Computed values

Co₂CrGe (Fm3̄m) | r²SCAN | elastic constant (C11) 289 GPa | elastic constant (C12) 189 GPa | elastic constant (C44) 155 GPa
FeCrV₄O₁₂ (C2) | r2SCAN+U | energy above hull 48 meV/atom | density 3.55 g/cm³